With DFT (r2SCAN), we obtain for the interface between HfRu and a-HfO₂ (remark: a learned potential made the glass) an electrode work function (WF) after interface cleavage of 3.655 eV and an unrelaxed work of separation of 3.403 J m-2.